Computed values

r2SCAN gives CaCu2As2 (calcium copper arsenide) (space group I4/mmm) an imaginary part of the interband dielectric function at 3 eV of 12 and an imaginary part of the interband dielectric function at 5 eV of 7.9.